DFT results

tetragonal HfGeTe (P4/nmm)
functional: r²SCAN+D4
hyperbolic window width ΔE: 0.41 eV
C*: 3
CIELAB L*: 73
a* (+ red, − green): 0.00
CIELAB b*: -3
minimum plasma frequency over polarization directions: 1.22 eV

tetragonal LiSb (P4/mmm)
functional: r2SCAN
volume per atom: 22 Å3/atom